{"compound": "NaCuAs", "space_group": "P6_3/mmc, No. 194", "system": "(11-20) facet, 4.1-Å-thick slab", "method": "DFT (PBE)", "mean distance to the nearest neighbour [Å]": 2.511, "distance between the film's outermost nuclei [Å]": 2.880, "shortest distance between two atoms [Å]": 2.271}
{"compound": "Ag3Pt", "space_group": "Pm-3m, No. 221", "method": "DFT (PBEsol)", "density of states within about 0.4 eV of the Fermi level [states/eV per atom]": 0.306, "shear modulus (Hill average) [GPa]": 43.35, "Young's modulus (Hill average) [GPa]": 118.8, "energy of mixing from Pt and Ag in the Fm-3m structure [meV/atom]": 15.89, "Poisson's ratio (Hill average)": 0.370, "longitudinal speed of sound in a polycrystal [km/s]": 3.970}
{"compound": "Hf3ZrNb4N8", "space_group": "P-6m2, No. 187", "method": "DFT (LDA)", "remark": "doubtful: it includes the strain energy of another functional's geometry", "formation energy [eV per atom]": -1.78}
{"compound": "4H-carborundum", "system": "N_C (site 2 of 2), substitution level 1/16", "method": "DFT (PBEsol)", "substitution energy [eV]": -0.34}
{"compound": "TiSnS4", "space_group": "Imma, No. 74", "system": "(110) facet, 7.5-Å-thick slab", "method": "hybrid DFT (HSE06)", "electron affinity [eV]": 5.19}
{"compound": "MgCu2-type ScAl2", "system": "Ti_Sc, substitution level 1/8", "method": "DFT (r2SCAN)", "lattice constant a [Å]": 7.516, "mean distance from the doped site to its 16 nearest neighbours [Å]": 3.126, "change in volume per atom [%]": -1.558}
{"compound": "dihafnium sulfide (Hf2S)", "space_group": "P6_3/mmc, No. 194", "system": "(10-10) facet, 8.7-Å-thick slab", "method": "DFT (PBEsol)", "work function [eV]": 3.97}
{"compound": "MgPb", "space_group": "C2/m, No. 12", "system": "(100) facet, 11.0-Å-thick slab", "method": "DFT (PBEsol)", "work function [eV]": 3.91}
{"compound": "Ca2Mg3In", "space_group": "R-3m, No. 166", "system": "Sn_Mg, substitution level 1/12", "method": "WC", "remark": "doubtful: it includes the strain energy of another functional's geometry", "substitution energy [eV]": -1.01}
{"compound": "MnIn2TiO6", "space_group": "P-6m2, No. 187", "system": "Sn_In, substitution level 1/6", "method": "DFT (LDA)", "density of states within about 0.4 eV of the Fermi level [states/eV per atom]": 0.229, "spin polarisation near the Fermi level [%]": -16.71, "net spin moment of the cell [μB]": 10.7, "largest spin moment on one atom [μB]": 3.188}
{"compound": "MoReS4", "space_group": "Pmmn, No. 59", "system": "ultrathin sheet, number of layers: 1", "method": "PBE+D3(BJ)", "density of states within about 0.2 eV of the Fermi level [states/eV per atom]": 0.510}
{"compound": "sodium bismuth disulfide (NaBiS2)", "space_group": "R-3m, No. 166", "system": "(11-20) facet, 6.1-Å-thick slab", "method": "DFT (PBE)", "surface energy [J/m²]": 0.61}